Calculated properties

r2SCAN run on silicon-doped GaAlAs2 (P-4m2) containing 3.4×10²⁰ cm⁻³ of substitutional Si_Ga (3.12% of that sublattice), ordered alloy, neutral dopants in a periodic supercell, undoped r2SCAN lattice parameters, without SOC (remark: the same calculation in HSE06 missed its lab check) finished: calculated Δ(E_C − E_V) of the pristine host with the same density n of jellium-compensated electrons = -0.002 eV
LAK on r2SCAN geometries run on cubic ZnS (F-43m) with a 3.12% Br fraction on the S sublattice (8.0×10²⁰ cm⁻³), periodic charge-neutral doping, pristine r2SCAN lattice constants, SOC not included (remark: the same calculation in HSE06 missed its lab check) finished: calculated Δ(E_C − E_V) of the pristine host with the same density n of jellium-compensated electrons = -0.001 eV
r2SCAN run on GaSb (F-43m) at a substitutional C doping level of 2.7×10²⁰ cm⁻³ (Sb-site dopant fraction x = 1.56%), periodic doping, neutral charge state, lattice vectors held at pristine r2SCAN+rVV10 values, SOC off (remark: the same calculation in HSE06 missed its lab check) finished: calculated Δ(E_C − E_V) of the pristine host with the same density p of jellium-compensated holes = 0.000 eV, optical band gap widening (undoped host, same hole concentration, jellium background) = 0.308 eV, optical effective mass of the undoped host with the same number of holes in a jellium background = 0.305 mₑ, unscreened plasma energy of the pristine host with as many holes and a uniform compensating background charge = 1.12 eV
TASK on r2SCAN geometries run on MgZnO2 (Pmc21) with H on 1.56% of the O sites (6.6×10²⁰ cm⁻³), ordered alloy, periodic array of neutral dopants, site beside 2 Mg and 2 Zn, at the undoped r2SCAN lattice, site symmetry m, no spin-orbit coupling (remark: the same calculation in HSE06 missed its lab check; another form is close in energy, and other methods may prefer it) finished: calculated Δ(E_C − E_V) of the pristine host with the same density n of jellium-compensated electrons = -0.048 eV, optical gap widening in a charged cell of the undoped host with as many extra electrons and a uniform positive background = 0.652 eV, optical mass m_opt with the donors replaced by host atoms and jellium at the same free-electron count = 0.456 mₑ, bare plasma energy of the jellium-doped host at the same electron density = 1.41 eV
HSE06 on r2SCAN geometries run on BAs (F-43m) with Si on 3.12% of the As sites (1.1×10²¹ cm⁻³), periodic array of neutral dopants, at the undoped r2SCAN lattice, no spin-orbit coupling (remark: this method missed its lab check) finished: calculated Δ(E_C − E_V) of the pristine host with the same density p of jellium-compensated holes = -0.014 eV, optical effective mass of the undoped host with the same number of holes in a jellium background = 0.350 mₑ, unscreened plasma energy of the pristine host with as many holes and a uniform compensating background charge = 2.12 eV
TASK on r2SCAN geometries run on MgZnO2, Pmc2₁ phase, with 12.5% of Zn replaced by Ga (2.6 × 10^21 cm^-3), ordered alloy, neutral dopants in a periodic supercell, undoped r2SCAN lattice parameters, without SOC (remark: the same calculation in HSE06 missed its lab check) finished: calculated Δ(E_C − E_V) of the pristine host with the same density n of jellium-compensated electrons = -0.184 eV, optical gap widening in a charged cell of the undoped host with as many extra electrons and a uniform positive background = 1.350 eV, optical mass m_opt with the donors replaced by host atoms and jellium at the same free-electron count = 0.593 mₑ, bare plasma energy of the jellium-doped host at the same electron density = 2.48 eV
LAK on r2SCAN geometries run on InSb (F-43m) at a substitutional Cd doping level of 2.3×10²⁰ cm⁻³ (In-site dopant fraction x = 1.56%), periodic doping, neutral charge state, lattice vectors held at pristine r2SCAN+rVV10 values, SOC off (remark: the same calculation in HSE06 missed its lab check) finished: calculated Δ(E_C − E_V) of the pristine host with the same density p of jellium-compensated holes = -0.001 eV, optical band gap widening (undoped host, same hole concentration, jellium background) = 0.268 eV, optical effective mass of the undoped host with the same number of holes in a jellium background = 0.371 mₑ, unscreened plasma energy of the pristine host with as many holes and a uniform compensating background charge = 0.915 eV
TASK on r2SCAN geometries run on InSb (F-43m) at a substitutional Te doping level of 4.5×10²⁰ cm⁻³ (Sb-site dopant fraction x = 3.12%), periodic doping, neutral charge state, lattice vectors held at pristine r2SCAN+rVV10 values, SOC off (remark: the same calculation in HSE06 missed its lab check) finished: calculated Δ(E_C − E_V) of the pristine host with the same density n of jellium-compensated electrons = -0.009 eV
r2SCAN run on cubic SrTiO3 (Pm-3m) with La/(La+Sr) = 6.25% (1.0×10²¹ cm⁻³), periodic charge-neutral doping, pristine r2SCAN lattice constants, SOC not included (remark: the same calculation in HSE06 missed its lab check; forms that distort the whole host were lower) finished: calculated Δ(E_C − E_V) of the pristine host with the same density n of jellium-compensated electrons = 0.088 eV, optical mass m_opt with the donors replaced by host atoms and jellium at the same free-electron count = 0.740 mₑ, bare plasma energy of the jellium-doped host at the same electron density = 1.40 eV
r2SCAN run on MgZnO2 (Pmc21) with Cl on 1.56% of the O sites (6.6×10²⁰ cm⁻³), ordered alloy, periodic array of neutral dopants, site beside 2 Mg and 2 Zn, at the undoped r2SCAN lattice, site symmetry m, no spin-orbit coupling (remark: the same calculation in HSE06 missed its lab check; another form is close in energy, and other methods may prefer it) finished: calculated Δ(E_C − E_V) of the pristine host with the same density n of jellium-compensated electrons = -0.014 eV, optical gap widening in a charged cell of the undoped host with as many extra electrons and a uniform positive background = 0.747 eV, optical mass m_opt with the donors replaced by host atoms and jellium at the same free-electron count = 0.438 mₑ, bare plasma energy of the jellium-doped host at the same electron density = 1.44 eV
LAK on r2SCAN geometries run on O-site-doped InGaZnO4 (R3m, I/(I + O) = 1.56 at.%, N_I = 7.7×10²⁰ cm⁻³), Ga and Zn in separate layers, periodic neutral dopants, site beside 1 Ga and 3 Zn, undoped r2SCAN lattice, no SOC (remark: the same calculation in HSE06 missed its lab check) finished: calculated Δ(E_C − E_V) of the pristine host with the same density n of jellium-compensated electrons = 0.010 eV, optical gap widening in a charged cell of the undoped host with as many extra electrons and a uniform positive background = 0.990 eV, optical mass m_opt with the donors replaced by host atoms and jellium at the same free-electron count = 0.393 mₑ, bare plasma energy of the jellium-doped host at the same electron density = 1.64 eV
TASK on r2SCAN geometries run on zinc-doped InAlP2 (P-4m2) containing 3.4×10²⁰ cm⁻³ of substitutional Zn_In (3.12% of that sublattice), ordered alloy, neutral dopants in a periodic supercell, undoped r2SCAN lattice parameters, without SOC (remark: the same calculation in HSE06 missed its lab check; the band edge that is followed isn't the host's outermost in this method) finished: calculated Δ(E_C − E_V) of the pristine host with the same density p of jellium-compensated holes = 0.016 eV
LAK on r2SCAN geometries run on Cl-substituted α-Ga2O3 (R-3c, 1.04% Cl on the O site, 6.5×10²⁰ cm⁻³), periodic charge-neutral doping, pristine r2SCAN lattice constants, SOC not included (remark: the same calculation in HSE06 missed its lab check) finished: calculated Δ(E_C − E_V) of the pristine host with the same density n of jellium-compensated electrons = -0.006 eV, optical mass m_opt with the donors replaced by host atoms and jellium at the same free-electron count = 0.376 mₑ, bare plasma energy of the jellium-doped host at the same electron density = 1.54 eV
HSE06 on r2SCAN geometries run on CdTe (F-43m) with Na on 6.25% of the Cd sites (9.0×10²⁰ cm⁻³), periodic array of neutral dopants, at the undoped r2SCAN+rVV10 lattice, no spin-orbit coupling (remark: this method missed its lab check) finished: calculated Δ(E_C − E_V) of the pristine host with the same density p of jellium-compensated holes = 0.003 eV, optical band gap widening (undoped host, same hole concentration, jellium background) = 0.398 eV, optical effective mass of the undoped host with the same number of holes in a jellium background = 0.616 mₑ, unscreened plasma energy of the pristine host with as many holes and a uniform compensating background charge = 1.42 eV